First-principles data

(11-20)-oriented In2 O6 Sn1 Sr1 surface (No. 148), thickness t = 11.1 Å
functional: LDA
IP: 6.86 eV

(10-10)-oriented Al6 Co1 Ge2 surface (No. 189), thickness t = 5.7 Å
functional: r2SCAN+rVV10
remark: doubtful
electron work function: 4.38 eV

(0 0 1)-oriented Ni1 Ti1 surface (No. 62), thickness t = 10.1 Å
functional: r2SCAN+rVV10
specific surface energy: 2.56 J/m2

(1 1 0)-oriented Mn1 Rh4 Ti5 surface (No. 123), thickness t = 4.2 Å
functional: HSE06
remark: doubtful: it includes the strain energy of another functional's geometry
specific surface energy: 2.24 J/m2

(1 0 0)-oriented Ag2 Ge1 Mg1 O4 surface (No. 82), thickness t = 7.5 Å
functional: HSE12s
CBM depth below vacuum: 4.95 eV

Ga5AlSb4As2 (P1)
functional: r²SCAN
theoretical VBM–CBM gap: 0.39 eV

Ga1 In3 S2 Se2 (No. 8)
functional: rev-vdW-DF2
theoretical VBM–CBM gap: 1.06 eV

Sc6 Se1 Si2 Te3 (No. 2)
functional: TM
density of electronic states g(E) within roughly 0.4 eV on either side of the Fermi level: 0.370 states/eV per atom

(11-20)-oriented Hg3 Te5 Zn2 surface (No. 160), thickness t = 6.7 Å
functional: HSE06
CBM depth below vacuum: 3.75 eV

WSiC2 (R3m)
functional: PBEsol
remark: without LO-TO splitting
ω_max(Γ): 781 cm^-1

Ir2NiO6 (P42/mnm), (001) surface, 13.9 Å film
functional: r²SCAN
remark: doubtful
specific surface energy: 2.62 J/m2

(1 0 0)-oriented Ge1 Si3 surface (No. 59), d_slab = 9.7 Å, hydrogen termination
functional: PBEsol
theoretical min. direct gap: 0.960 eV

S3 Se1 Ta1 W1 (No. 8), 2D form, layer count 2
functional: rVV10
remark: doubtful
electron work function: 5.95 eV

MgPb2S3 (P-3m1), (10-10) surface, 13.8 Å film
functional: LDA
IP: 5.00 eV

cubic perovskite BaMoO3, calcium atom occupying a molybdenum lattice site (CaMo), sublattice concentration 1/8
functional: r2SCAN+D3(BJ)
remark: doubtful
substitution energy E_sub: -2.47 eV

(10-11)-oriented Ag2 Pd7 surface (No. 162), thickness t = 10.6 Å
functional: PBEsol
specific surface energy: 1.81 J/m2

Mo1 Te8 Ti2 W1 (No. 25), neutral lithium at an interstitial site (Li_i), 24-atom supercell
functional: optB88-vdW
density of electronic states g(E) within roughly 0.4 eV on either side of the Fermi level: 0.609 states/eV per atom

Cd1 S4 Te2 Zn5 (No. 156), neutral sulfur vacancy (VS) (site 2 of 4), relative to the pure elements, supercell of 36 atoms
functional: PBEsol
E_form: 3.57 eV

Ca2 Cu4 La1 Si4 (No. 12)
functional: r²SCAN
a: 5.898 Å
lattice constant b: 23.44 Å
lattice parameter c: 4.132 Å

(0 1 0)-oriented Ge1 Pd1 Y2 surface (No. 38), thickness t = 5.8 Å
functional: HSE06
remark: doubtful: it includes the strain energy of another functional's geometry
specific surface energy: 1.47 J/m2

(3 1 1)-oriented body-centered cubic Au surface, thickness t = 6.4 Å
functional: PBEsol
specific surface energy: 1.11 J/m2
expt.: Au (Fm-3m): mean surface energy = 1.35 J/m²

(1 0 0)-oriented H1 Na2 P1 Zn1 surface (No. 11), thickness t = 12.0 Å
functional: HISS
IP: 2.64 eV

Hf1 N2 Zr1 (No. 187), titanium atom occupying a hafnium lattice site (TiHf), sublattice concentration 1/9
functional: r²SCAN
density of electronic states g(E) within roughly 0.4 eV on either side of the Fermi level: 0.259 states/eV per atom

h-W2N3, 2D form, layer count 2
functional: HSE12s
electron work function: 7.61 eV

Ge2 Ta1 (No. 153), lithium atom occupying a germanium lattice site (LiGe), sublattice concentration 1/18
functional: HSE06
density of electronic states g(E) within roughly 0.4 eV on either side of the Fermi level: 0.236 states/eV per atom

S1 Se4 Sn5 (No. 139)
functional: r²SCAN
theoretical VBM–CBM gap: 0.00 eV

NbPt2Pd6 (C2/m)
functional: r2SCAN-L
remark: doubtful: it includes the strain energy of another functional's geometry
ΔEf: -0.31 eV/atom

In6 Zr1 (No. 225)
functional: r2SCAN+rVV10
density of electronic states g(E) within roughly 0.4 eV on either side of the Fermi level: 0.507 states/eV per atom

(0 1 0)-oriented B1 Pt2 surface (No. 70), thickness t = 8.6 Å
functional: r²SCAN
⟨dNN⟩: 2.137 Å
slab thickness between the outermost nuclei: 6.838 Å
min. internuclear distance: 2.079 Å

double perovskite Sr2AlTaO6 (No. 225)
functional: DD-RSH-CAM
theoretical largest gap near EF: 6.716 eV
theoretical HOMO-LUMO gap: 6.716 eV

Al4 As1 N2 P1 (No. 156), silicon atom occupying an arsenic lattice site (SiAs), sublattice concentration 1/4
functional: LDA
remark: doubtful: it includes the strain energy of another functional's geometry
substitution energy E_sub: 1.17 eV

HfZr5GaSb2 (Amm2)
functional: optB86b-vdW
remark: doubtful: it includes the strain energy of another functional's geometry
Hf6GaSb2–Zr6GaSb2 mixing energy (P-62m endmembers as reference): -14.16 meV/atom